Computed values

Formula, System, Method, Result
diamond (carbon), "Be–As complex (BeC–AsC), charge 0, spin 1/2, about C3v symmetry, nucleus: C with 3 C at 1.52 Å and 1 As at 1.80 Å, 1.8 Å from the atom with the most spin, mean of 3 alike", HSE06, isotropic ¹³C hyperfine coupling constant 7.24 MHz; ¹³C anisotropic hyperfine parameter b (A∥ = a + 2b) 2.82 MHz; local spin population from Voronoi analysis 0.021 electrons; local s-channel spin population (PAW-sphere projection) 0.001 electrons; p contribution to the site's PAW-sphere spin magnetisation 0.010 electrons
zinc-blende carborundum, "Pt-on-Si substitution (PtSi), 3C polytype, charge -1, spin 3/2, about Td symmetry, nucleus: C with 4 Si at 1.88 to 1.89 Å, 3.62 Å from the atom with the most spin, mean of 12 alike", DD-PBE0 on HSE06 geometries, isotropic ¹³C hyperfine coupling constant 1.09 MHz; ¹³C anisotropic hyperfine parameter b (A∥ = a + 2b) 0.17 MHz; local spin population from Voronoi analysis 0.008 electrons